[RPBE] substitutional In on Cu sites at the (112)[11̄0] symmetric tilt grain boundary of θ-phase CuAl₂, 0.83 nm² per solute atom (remark: not checked against measurements): minimum segregation energy over all sites, relative to a substitutional site in bulk CuAl₂ (negative if bound) = -0.48 eV
[r2SCAN] Cu on the Al site at the CSL interface between Al-terminated θ-CuAl₂(001) and O-terminated α-quartz SiO₂(0001), antisite defect on an Al site 1.6 Å off the interface plane, 1 antisite per 1.08 nm², 3:5 surface-cell ratio, 15° in-plane rotation, SiO₂ under 3.5% and -0.4% strain (remark: not checked against measurements; an idealized interface, with no sites tried inside the SiO2; the partner has distorted; a lower structure may exist): segregation energy E_seg (zero: solute substituting in bulk CuAl₂, negative: bound) = -0.47 eV